Calculated properties

Formula	Symmetry	Case	Method	Mean atomic volume [Å3/atom]
Co$_{3}$Ni$_{8}$	C2/m	-	DFT (r2SCAN)	11
Mg$_{2}$C$_{2}$AsP$_{3}$	C2	no spin	hybrid DFT (HSE06)	15
Ra$_{3}$Y(BO$_{3}$)$_{3}$	R-3	-	DFT (r2SCAN)	15
NaLuTe$_{2}$	R-3m	-	r2SCAN+rVV10	30
Cu3InO6	Cmmm	-	r2SCAN+rVV10	10
CdZnSeS	R3m	-	HSE06+D3	23
PtVO$_{4}$	I4$_{1}$md	-	hybrid DFT (HSE06)	10
RbSc$_{3}$Te$_{4}$	P6$_{3}$/mmc	-	DFT (r2SCAN)	30